Calculated properties

ordered Sn₀.₅Si₀.₅ (F-43m) / RPBE / volume: 28.6 Å³ per atom
Al2SbAs (Pmc21) / PBE (remark: doubtful) / static permittivity: 12.7
CuCoAl2 (P4/mmm), neutral Cu-on-Al antisite, 32-atom cell / optB88-vdW / density of states within about 0.4 eV of the Fermi level: 0.441 states/eV per atom
LaAl₂Ge₂ (P-3m1), neutral point defect Geᵢ, 45-atom supercell at -1.5% equibiaxial strain parallel to (0001), pure elements as reservoirs / PBEsol (remark: doubtful) / defect formation energy: 1.29 eV
Be₂Si₂AsP₃ (Pm) / PBEsol / mean distance from P to its 4 nearest neighbours: 2.244 Å / mean distance from As to its 4 nearest neighbours: 2.218 Å
ordered Al₀.₅Ga₀.₅As (P4/mmm), (110) facet, 13.4 Å thick film / SCAN / work function: 4.80 eV
AlNO4 (P21), (100) surface, 11.6 Å film / PW91 / ionization potential: 7.41 eV
Nb₅CrGa₂ (P-4m2) / vdW-DF (remark: doubtful: it includes the strain energy of another functional's geometry) / energy of mixing from Cr3Ga and Nb3Ga in the Pm-3n structure: 29.03 meV/atom
ordered LaIn₄.₅Ga₁.₅ (Cm) / PBEsol / mean distance from In to its 5 nearest neighbours: 2.955 Å / mean distance from Ga to its 5 nearest neighbours: 2.811 Å
Ni3Sn (P63/mmc), (0001) surface, 8.5 Å film / PBEsol (remark: doubtful) / density of states within about 0.2 eV of the Fermi level: 0.972 states/eV per atom
Au₅Sb (R32), neutral point defect V_Sb, 24-atom supercell, Sb-rich conditions / PBEsol / defect formation energy: 0.69 eV
HfPtBi (I4mm) / SevenNet-0 (machine-learned potential) / shear modulus (Hill average): 22.22 GPa / Young's modulus (Hill average): 61.71 GPa / elastic constant C11: 139.6 GPa / elastic constant C12: 96.51 GPa / elastic constant C13: 78.96 GPa / elastic constant C33: 90.00 GPa